DFT results

* rock-salt SrSe (Fm-3m), +1.5% uniaxial strain along [001]: DFT-PBE hole effective mass (harmonic mean over directions) 0.424 m_0, strain energy per atom 1.910 meV/atom, uniaxial tensile stress (negative in compression) 1.262 GPa
* Ge5Si (No. 119): PET-OMAD-S (machine-learned potential) volume per atom 22.2 Å^3/atom